Computed values

[In(S₂O₃)(H₂O)₅]⁺ in aqueous solution, octahedral, singlet, ligand bound by 1 S; ligand, in any protonation state: thiosulfate / B3LYP-D4/C-PCM with 12 explicit outer waters (remark: a structure keeps a stray imaginary mode) / mean coordination bond length ⟨In–S_lig⟩ 2.522 Å / In–water bond distance (avg.) 2.239 Å / H-bond count with outer waters (solute as donor) 8 / number of HOH···solute hydrogen bonds from the outer waters 5